| formula | symmetry | case | method | remark | result |
|---|---|---|---|---|---|
| NaAlSnPbO6 | R3 | - | LDA | - | E_f -2.08 eV per atom |
| tetragonal YMnRuC2 | I-4m2, #119 | neutral V_Mn, supercell size: 25 atoms | PBEsol | - | N(E) within ~0.4 eV of EF 0.493 states/eV per atom; net magnetic moment of the simulation cell (spin only) 0.000 Bohr magnetons; largest single-site spin moment (m_max) 0.000 Bohr magnetons |
| monoclinic BaSbSe2F | P21/c, #14 | - | rVV10 | doubtful: differences from other cells or methods may come from unequal k-meshes, smearings or other settings | conduction-band effective mass 0.59 m_0 |
| trigonal CaYCu2Ge2 | P-3m1, #164 | neutral Cu_Ge, 24-atom supercell, elemental reference states | PBEsol | doubtful | E_f 1.50 eV |
| orthorhombic Sc3InN4 | Pmmn, #59 | - | HSE06 | - | calculated min. direct gap 1.687 eV |
| tetragonal LaTiGe(100) slab | P4/nmm, #129 | film 4.1 angstroms in thickness | HSE12s | - | calculated Eg 0.00 eV |
| ScIrCoIn | F-43m | (110) surface, 8.9 Å film | LDA | - | N(E) within ~0.2 eV of EF 0.826 states/eV per atom |
| orthorhombic Zr4N3O | Cmmm, #65 | - | r²SCAN | - | ρ 7.253 g/cm^3; average distance from each atom to its closest neighbor 2.258 Å; cell length a 6.482 Å; unit cell dimension b 9.181 Å; lattice parameter c 3.254 Å; average bond length from N to its 6 closest atoms 2.273 Å |
| monoclinic CsHgBrI2 | P21/m, #11 | - | GW (G0W0@PBEsol) | - | calculated Eg 3.83 eV |
| monoclinic ZrTiSe4 | P2/m, #10 | Sc_Ti, site fraction 1/4 | HSE06+D3(BJ) | - | N(E) within ~0.4 eV of EF 0.175 states/eV per atom |
| tetragonal Ca3Ga2O6 | I4/mmm, #139 | N_O (2-fold site), doped with 4.17% nitrogen | TM | - | net magnetic moment of the simulation cell (spin only) 1 Bohr magnetons; largest single-site spin moment (m_max) 0.516 Bohr magnetons |
| triclinic SrAu10Zn2 | P-1, #2 | - | SOGGA11 | - | N(E) within ~0.4 eV of EF 0.291 states/eV per atom |
| Sr9CaSi6 | C2/m | neutral Si interstitial, 32-atom cell, from the pure elements | PBEsol | - | E_f 0.66 eV |
| trigonal BaMgAsH | P3m1, #156 | S_As, site fraction 1/9 | PBEsol | doubtful: it relaxed to a cell whose proportions differ from the given one's by over 8% | substitutional energy -0.22 eV |
| tetragonal barium tungsten oxide | - | Ag_W, site fraction 1/4 | HISS | doubtful | calculated largest Eg near the Fermi energy 2.619 eV |
| Hf3Zr2S9Te | Cm | sheet, 2 layers | rVV10 | - | cleaving energy 0.35 J/m² |
| tetragonal Nb14VSn | P4/mmm, #123 | neutral Vac_Nb (site 1 of 5), 32-atom supercell, elemental reference states | PBEsol | - | E_f 2.45 eV |
| hexagonal Pt2B | P63/mmc, #194 | - | BLYP | - | N(E) within ~0.4 eV of EF 0.494 states/eV per atom |
| orthorhombic Zr2Ru3NiSi2Ge | Amm2, #38 | - | r²SCAN | - | Debye characteristic temperature from elastic data 399.4 K |
| cubic Al4PN3 | Pm-3m, #221 | - | HSE06 | doubtful: it includes the strain energy of another functional's geometry | E_f -0.55 eV per atom |
| Sb6Se6Te2S | Cm | - | MACE-MPA-0+D3(BJ) (machine-learned potential) | - | E_f -0.27 eV per atom |
| D019 Ti3In | P63/mmc | - | PBEsol+DMFT | - | maximum PM-phase persistent d-shell moment 0.230 Bohr magnetons; highest instantaneous on-site magnetic moment of the d electrons 1.693 Bohr magnetons |
| trigonal Cd3Zn5S4Se4 | P3m1, #156 | I_Se (site 1 of 4), site fraction 1/12 | PBEsol | - | calculated largest Eg near the Fermi energy 0.414 eV; calculated E_LUMO − E_HOMO 0.000 eV |
| Sn3P4 | R-3m | - | HSE06 | - | calculated Eg 0.00 eV |